We ran r²SCAN+D3(BJ) on C10H6Cl2AuI4N2 [P-1] and found that its V/N is 17.8 Å^3/atom.
When Ti3IrPd2Ge2Si [Amm2] is calculated with PBEsol, the V/N is 14.9 Å^3/atom.
When Na2 Se4 Si1 Zn1 [I4̄, #82] (under 6 GPa) is calculated with r²SCAN, the V/N is 21.6 Å^3/atom.
We ran SevenNet-0 (machine-learned potential) on Cr3NbHf2N6 [P3m1] (at 10 GPa) and found that its V/N is 9.9 Å^3/atom.